First-principles data

compound; symmetry; system; functional; remark; ω_max(Γ) [cm⁻¹]
cubic LiIn2AlCl6; Fm-3m; -; GGA-PBEsol; without LO-TO splitting; 357
wurtzite MgTe; -; (0001)-plane biaxial strain: -1.5%; HSE12s; without LO-TO splitting; 274
tetragonal Ta2VC2Si; I4mm; -; r²SCAN; without LO-TO splitting; 704
CuAu-ordered CuAlSe2; P-4m2; uniaxial strain ε = +1.6% along [110]; sX-LDA; without LO-TO splitting; 379